{"compound": "L12 NbRh₃", "system": "Pd at the Rh position (PdRh), x_Pd = 8.33%", "method": "TM", "density of states N(E) averaged over approximately EF ± 0.4 eV [states/eV per atom]": 0.629}
{"compound": "CaAl₂Se₄", "space_group": "No. 66", "system": "neutral Al on the Se site (AlSe) (site 2 of 2), supercell size: 28 atoms", "method": "PBEsol", "M_tot per cell [μ_B]": 1, "maximum site-projected spin moment [μ_B]": 0.203}
{"compound": "PdSn", "system": "(110) film, around 10 angstroms thick, outermost tin swapped out for silicon", "method": "HISS", "density of states N(E) averaged over approximately EF ± 0.2 eV [states/eV per atom]": 0.257}
{"compound": "LiVSi₂O₆ clinopyroxene", "space_group": "No. 15", "method": "HSE06", "calculated electronic band gap [eV]": 3.17}
{"compound": "TiCuAl₂", "space_group": "No. 166", "system": "Zn at the Cu position (ZnCu) (next to 6 Cu and 6 Ti), 1 of 8 replaced", "method": "HISS", "remark": "doubtful: the average over energy may be far from the value at the Fermi level itself, and can even change the other way", "density of states N(E) averaged over approximately EF ± 0.4 eV [states/eV per atom]": 0.547}
{"compound": "HfNbCoSi₂", "space_group": "No. 12", "system": "Ge at the Si position (GeSi) (next to 3 Co, 4 Hf, 1 Nb and 1 Si), 1 of 12 replaced", "method": "HSE06", "substitution energy [eV]": 0.76}
{"compound": "Cu2CrS4", "system": "sheet", "method": "r2SCAN-L", "CBM depth below vacuum [eV]": 5.12}
{"compound": "WIr5Al4", "space_group": "P4/mmm", "system": "(110) surface, 6.2 Å film", "method": "r2SCAN", "workfunction [eV]": 4.99}
{"compound": "Hf₂Zr₂TiSe₁₀", "space_group": "No. 8", "method": "PET-OMat-S (machine-learned potential)", "remark": "doubtful: it includes the strain energy of another functional's geometry", "formation energy per atom [eV per atom]": -1.29}
{"compound": "Hf₃S₄Te₂", "space_group": "No. 156", "method": "rVV10", "density of states N(E) averaged over approximately EF ± 0.4 eV [states/eV per atom]": 0.240}
{"compound": "WMo₂Ge₆", "space_group": "No. 71", "method": "optB88-vdW", "remark": "doubtful: it includes the strain energy of another functional's geometry", "formation energy per atom [eV per atom]": 0.11}
{"compound": "zinc silicate-V", "space_group": "No. 74", "method": "DD-r2SCANH", "calculated largest energy gap near the Fermi level [eV]": 5.349, "calculated HOMO-LUMO gap [eV]": 5.349, "expt.": "Zn2SiO4 (willemite, R-3): band gap = 5.4 eV"}
{"compound": "Y₂ScGa₂", "space_group": "No. 127", "system": "neutral vacancy on the Sc sublattice (VSc), supercell size: 30 atoms", "method": "r2SCAN", "density of states N(E) averaged over approximately EF ± 0.4 eV [states/eV per atom]": 0.854}
{"compound": "Y₆Si₂SbTe₃", "space_group": "No. 2", "system": "neutral Sb on the Si site (SbSi), 36-atom cell, μi = μi(pure element)", "method": "HSE06", "remark": "doubtful: it includes the strain energy of another functional's geometry", "ΔEf [eV]": -0.91}
{"compound": "K3Na2I5", "space_group": "Immm", "system": "(100) surface, 9.5 Å film", "method": "r2SCAN+SOC", "remark": "doubtful: it includes the strain energy of another functional's geometry", "surface energy γ [J m⁻²]": 0.21}
{"compound": "LaY₅C₃Se₃", "space_group": "No. 8", "method": "PBEsol", "density of states N(E) averaged over approximately EF ± 0.4 eV [states/eV per atom]": 0.227, "arithmetic mean of the Voigt and Reuss shear moduli [GPa]": 64.56, "Hill Young's modulus EH [GPa]": 159.3, "highest Γ-point phonon frequency of the simulation cell [cm-1]": 436.6, "E_mix (ref. Y₂CSe and La₂CSe, both R3̄m) [meV per atom]": 17.05, "Poisson's ratio (Hill)": 0.234}
{"compound": "SnPt₂S₂Se₄", "space_group": "No. 12", "system": "sheet, 2-layer stack", "method": "r2SCAN", "calculated electronic band gap [eV]": 1.27}
{"compound": "anti-NiAs-type niobium nitride", "system": "Al at the Nb position (AlNb), 1 of 18 replaced", "method": "r2SCAN", "unit-cell parameter a [angstrom]": 2.966, "cell length c [angstrom]": 5.553, "mean dopant-site bond length (CN = 6) [angstrom]": 2.164, "ΔV/V (per-atom volumes) [%]": -0.759}
{"compound": "Y₃Sc₃P₂As₃Sb", "space_group": "No. 8", "method": "WC", "calculated electronic band gap [eV]": 0.00}
{"compound": "ordered Ge₁.₅Si₁₅.₅Ga", "space_group": "No. 42", "system": "dopant pair: middle", "method": "LDA", "remark": "doubtful: it includes the strain energy of another functional's geometry", "defect pairing energy (negative when pairing is favourable) [eV]": 0.034}
{"compound": "CdZn3S3Se", "space_group": "Pma2", "system": "neutral Zn vacancy (next to 2 S and 2 Se), 32-atom cell, from the pure elements", "method": "SevenNet-0 (machine-learned potential)", "ΔEf [eV]": 2.67}
{"compound": "CaLa2Ag6", "space_group": "P6/mmm", "system": "(10-10) surface, 14.3 Å film", "method": "r2SCAN", "mean nearest-neighbour (NN) spacing [angstrom]": 2.922, "slab thickness between the outermost nuclei [angstrom]": 12.03, "minimum atomic pair distance r_min [angstrom]": 2.742}
{"compound": "BiSeBr", "system": "neutral Bi-on-Br antisite in a sheet, 36-atom cell", "method": "r2SCAN", "remark": "doubtful", "CBM depth below vacuum [eV]": 5.00}
{"compound": "FeRh₂Ge(100) surface", "space_group": "No. 139", "system": "4.0 Å slab", "method": "PBEsol", "surface energy γ [J m⁻²]": 2.08}